Calculated properties

Q: What does MACE-MPA-0 (machine-learned potential) give for TlGa3S4 [I422]?
A: The enthalpy of formation is -0.53 eV/atom.

Q: What does AM05 give for BiSbSrZn [I4/mmm] (remark: doubtful: it includes the strain energy of another functional's geometry)?
A: The enthalpy of formation is -0.52 eV/atom.

Task: estimate the PET-OMAD-S (machine-learned potential) result for AgY3Zn2 [P4/mmm].
Answer: enthalpy of formation -0.36 eV/atom

Task: estimate the SevenNet-l3i5 (machine-learned potential) result for Ag2BaSe2SiTe2 [C2].
Answer: enthalpy of formation -0.67 eV/atom

Q: What does rev-vdW-DF2 give for Al6SeTe7 [Pm]?
A: The enthalpy of formation is -0.40 eV/atom.

Task: estimate the DFT-PBEsol result for CaMg5P4 [P-3m1].
Answer: enthalpy of formation -0.81 eV/atom

Task: estimate the WC result for Al2CS [I-42d] (remark: doubtful: it includes the strain energy of another functional's geometry).
Answer: enthalpy of formation -0.60 eV/atom

Q: What does SevenNet-l3i5 (machine-learned potential) give for BaO6Sr5 [C2/m]?
A: The enthalpy of formation is -2.67 eV/atom.